{"compound": "amorphous InGaZnO_x (In/Ga/Zn molar ratio 5/1/6)", "system": "Zn atom (bonded to 5 O; 3.96 Å from the defect) at an O vacancy (charge 0; the missing O was bonded to 4 Zn; nearest metals Zn at 1.6 Å, Zn at 1.6 Å, Zn at 1.7 Å, Zn at 2.1 Å and Ga at 3.5 Å)", "method": "r2SCAN meta-GGA", "remark": "such values missed their lab check; a learned potential made the glass", "⁶⁷Zn C_Q [MHz]": 19.1, "ηQ": 0.80}
{"compound": "amorphous gallium zinc oxide with an atomic Ga:Zn ratio of 1:2", "system": "Zn atom (bonded to 3 O and 1 H; to 3 O without the defect; 1.74 Å from the defect) at interstitial H (charge -1; as H on metal; nearest metals Ga at 1.6 Å, Zn at 1.7 Å, Zn at 2.8 Å, Ga at 3.1 Å and Zn at 3.4 Å)", "method": "LAK on r2SCAN geometries", "remark": "such values missed their lab check; a learned potential made the glass; usually not the lowest form at this charge; includes a lasting rearrangement of the glass", "⁶⁷Zn C_Q [MHz]": -24.8}
{"compound": "amorphous indium zinc oxide with an atomic In:Zn ratio of 1:1", "system": "Zn atom (bonded to 5 O at 1.98 to 2.17 Å), quenched, defect-free, sample ID 6", "method": "r2SCAN with semicore states", "remark": "such values missed their lab check; a learned potential made the glass", "⁶⁷Zn C_Q [MHz]": 21.5}
{"compound": "amorphous InGaZnO_x (In/Ga/Zn molar ratio 1/3/2)", "system": "Zn atom (bonded to 5 O; 3.43 Å from the defect) at an O vacancy (charge +2; the missing O was bonded to 2 Ga and 1 Zn; nearest metals Ga at 1.9 Å, Zn at 2.6 Å, Ga at 2.6 Å, Ga at 3.3 Å and Zn at 3.4 Å)", "method": "r2SCAN meta-GGA", "remark": "such values missed their lab check; a learned potential made the glass", "⁶⁷Zn C_Q [MHz]": -33.4, "ηQ": 0.40}
{"compound": "amorphous gallium zinc oxide with an atomic Ga:Zn ratio of 1:1", "system": "Zn atom (neighbours O at 1.94, 1.95 and 2.15 Å; H at 1.62 Å; nearest metal Zn at 2.78 Å; 1.62 Å from the defect) at an O vacancy with one H 2.2 Å away (charge -1; as H on metal; the missing O was bonded to 2 Ga and 2 Zn; the metals nearest to the vacant site are Ga at 1.4 Å, Ga at 1.6 Å, Zn at 2.1 Å, Zn at 2.6 Å and Zn at 2.7 Å)", "method": "r2SCAN meta-GGA", "remark": "such values missed their lab check; a learned potential made the glass; metals trap two of the electrons", "⁶⁷Zn C_Q [MHz]": 28.6, "ηQ": 0.23}
{"compound": "amorphous indium zinc oxide with an atomic In:Zn ratio of 1:5", "system": "Zn atom (bonded to 5 O at 1.89 to 2.46 Å), quenched, defect-free, sample ID 4", "method": "LAK on r2SCAN geometries", "remark": "such values missed their lab check; a learned potential made the glass", "⁶⁷Zn C_Q [MHz]": -20.3}
{"compound": "amorphous In-Zn oxide (In:Zn = 2:1)", "system": "Zn atom (bonded to 5 O at 1.93 to 2.24 Å), defect-free, quenched sample 7", "method": "LAK on r2SCAN geometries", "remark": "such values missed their lab check; a learned potential made the glass", "⁶⁷Zn C_Q [MHz]": -22.1}
{"compound": "amorphous In-Ga-Zn oxide (In:Ga:Zn = 1:3:6)", "system": "Zn atom (neighbours O at 1.90, 1.93 and 2.08 Å; H at 1.68 Å; nearest metal Ga at 3.05 Å; 1.68 Å from the defect) at an O vacancy with one H 4.0 Å away (charge -1; as H on metal; the missing O was bonded to 2 Ga and 2 Zn; the metals nearest to the vacant site are Ga at 1.3 Å, Zn at 1.8 Å, Zn at 2.0 Å, Zn at 3.1 Å and Ga at 3.6 Å)", "method": "r2SCAN meta-GGA", "remark": "such values missed their lab check; a learned potential made the glass; metals trap two of the electrons, and in HSE06 such forms are almost never as stable as charge +1; includes a lasting rearrangement of the glass", "⁶⁷Zn C_Q [MHz]": -17.4, "ηQ": 0.45}
{"compound": "amorphous gallium zinc oxide with an atomic Ga:Zn ratio of 5:1", "system": "Zn atom (bonded to 4 O; 3.97 Å from the defect) at interstitial H (charge +1; as a hydroxyl; nearest metals Ga at 2.4 Å, Ga at 2.4 Å, Ga at 2.6 Å, Zn at 2.7 Å and Zn at 3.1 Å)", "method": "r2SCAN meta-GGA", "remark": "such values missed their lab check; a learned potential made the glass", "⁶⁷Zn C_Q [MHz]": -16.7, "ηQ": 0.70}
{"compound": "amorphous gallium zinc oxide with an atomic Ga:Zn ratio of 2:1", "system": "Zn atom (bonded to 4 O; 2.72 Å from the defect) at interstitial H (charge +1; as a hydroxyl; nearest metals Zn at 2.4 Å, Zn at 2.5 Å, Ga at 2.6 Å, Zn at 2.7 Å and Ga at 3.0 Å)", "method": "r2SCAN meta-GGA", "remark": "such values missed their lab check; a learned potential made the glass; includes a lasting rearrangement of the glass", "⁶⁷Zn C_Q [MHz]": -26.0, "ηQ": 0.29}
{"compound": "amorphous In-Zn oxide (In:Zn = 1:3)", "system": "Zn atom (bonded to 5 O; 3.75 Å from the defect) at interstitial H (charge -1; as H on metal; nearest metals Zn at 1.6 Å, Zn at 1.7 Å, Zn at 2.0 Å, Zn at 2.6 Å and Zn at 3.4 Å)", "method": "LAK on r2SCAN geometries", "remark": "such values missed their lab check; a learned potential made the glass; usually not the lowest form at this charge; the sign means little, as η is near 1", "⁶⁷Zn C_Q [MHz]": -17.1}
{"compound": "amorphous InGaZnO_x (In/Ga/Zn molar ratio 3/1/1)", "system": "Zn atom (bonded to 3 O; to 4 O without the defect; 3.47 Å from the defect) at an O vacancy (charge 0; the missing O was bonded to 2 In and 1 Ga; nearest metals In at 1.4 Å, Ga at 1.8 Å, In at 2.9 Å, In at 3.3 Å and Zn at 3.5 Å)", "method": "r2SCAN meta-GGA", "remark": "such values missed their lab check; a learned potential made the glass; includes a lasting rearrangement of the glass", "⁶⁷Zn C_Q [MHz]": 45.3, "ηQ": 0.41}
{"compound": "amorphous InGaZnO_x (In/Ga/Zn molar ratio 2/1/1)", "system": "Zn atom (bonded to 4 O; to 5 O without the defect; 2.46 Å from the defect) at interstitial H (charge +1; as a hydroxyl; nearest metals Zn at 2.5 Å, In at 2.5 Å, Ga at 2.7 Å, In at 2.7 Å and In at 2.9 Å)", "method": "HSE06 on r2SCAN geometries", "remark": "such values missed their lab check; a learned potential made the glass; includes a lasting rearrangement of the glass", "⁶⁷Zn C_Q [MHz]": -11.9}
{"compound": "amorphous gallium zinc oxide with an atomic Ga:Zn ratio of 1:5", "system": "Zn atom (bonded to 4 O; 2.74 Å from the defect) at an O vacancy with one H 2.4 Å away (charge -1; as H on metal; the missing O was bonded to 4 Zn; the metals nearest to the vacant site are Zn at 1.6 Å, Zn at 1.6 Å, Zn at 1.8 Å, Zn at 2.3 Å and Zn at 3.2 Å)", "method": "LAK on r2SCAN geometries", "remark": "such values missed their lab check; a learned potential made the glass; the structure isn't a minimum in HSE06; it may ionize in a larger cell; metals trap two of the electrons, and in HSE06 such forms are almost never as stable as charge +1; the sign means little, as η is near 1", "⁶⁷Zn C_Q [MHz]": 25.1}
{"compound": "amorphous InGaZnO_x (In/Ga/Zn molar ratio 3/2/1)", "system": "Zn atom (bonded to 4 O at 1.88 to 2.16 Å), quenched, defect-free, sample ID 4", "method": "LAK on r2SCAN geometries", "remark": "such values missed their lab check; a learned potential made the glass", "⁶⁷Zn C_Q [MHz]": 31.3}
{"compound": "amorphous indium zinc oxide with an atomic In:Zn ratio of 1:2", "system": "Zn atom (with a share of the trapped electrons; neighbours O at 1.98, 2.00 and 2.01 Å; nearest metal In at 2.58 Å; 1.82 Å from the defect) at an O vacancy (charge 0; the missing O was bonded to 2 In and 2 Zn; nearest metals In at 1.8 Å, Zn at 1.8 Å, Zn at 2.5 Å, In at 2.7 Å and Zn at 3.1 Å)", "method": "r2SCAN meta-GGA", "remark": "such values missed their lab check; a learned potential made the glass", "⁶⁷Zn C_Q [MHz]": -11.8, "ηQ": 0.78}
{"compound": "amorphous InGaZnO_x (In/Ga/Zn molar ratio 1/1/2)", "system": "Zn atom (bonded to 4 O; 2.99 Å from the defect) at interstitial H (charge +1; as a hydroxyl; nearest metals Ga at 2.5 Å, In at 2.6 Å, In at 2.7 Å, Ga at 2.9 Å and Zn at 3.0 Å)", "method": "LAK on r2SCAN geometries", "remark": "such values missed their lab check; a learned potential made the glass", "⁶⁷Zn C_Q [MHz]": -11.3}
{"compound": "amorphous InGaZnO4", "system": "Zn atom (neighbours O at 2.08, 2.13, 2.15 and 2.15 Å; H at 1.58 Å; nearest metal Zn at 2.73 Å; 1.58 Å from the defect) at an O vacancy with one H 2.7 Å away (charge -1; as H on metal; the missing O was bonded to 1 In and 3 Zn; the metals nearest to the vacant site are In at 1.4 Å, Zn at 2.2 Å, Zn at 2.4 Å, Zn at 3.0 Å and In at 3.2 Å)", "method": "LAK on r2SCAN geometries", "remark": "such values missed their lab check; a learned potential made the glass; metals trap two of the electrons, and in HSE06 such forms are almost never as stable as charge +1; includes a lasting rearrangement of the glass", "⁶⁷Zn C_Q [MHz]": -24.1, "ηQ": 0.82}
{"compound": "amorphous In-Zn oxide (In:Zn = 5:1)", "system": "Zn atom (bonded to 4 O at 1.89 to 2.09 Å), defect-free, quenched sample 6", "method": "LAK on r2SCAN geometries", "remark": "such values missed their lab check; a learned potential made the glass", "⁶⁷Zn C_Q [MHz]": -18.6}
{"compound": "amorphous InGaZnO_x (In/Ga/Zn molar ratio 1/2/1)", "system": "Zn atom (bonded to 4 O; 3.78 Å from the defect) at an O vacancy holding one H (charge +1; as H on metal; the missing O was bonded to 2 In, 1 Ga and 1 Zn; nearest metals Zn at 2.0 Å, In at 2.2 Å, In at 2.3 Å, Ga at 2.5 Å and In at 3.3 Å)", "method": "LAK on r2SCAN geometries", "remark": "such values missed their lab check; a learned potential made the glass", "⁶⁷Zn C_Q [MHz]": 15.5}
{"compound": "amorphous InGaZnO_x (In/Ga/Zn molar ratio 1/1/4)", "system": "Zn atom (bonded to 4 O at 1.91 to 2.02 Å), quenched, defect-free, sample ID 6", "method": "r2SCAN with semicore states", "remark": "such values missed their lab check; a learned potential made the glass; the sign means little, as η is near 1", "⁶⁷Zn C_Q [MHz]": -20.1}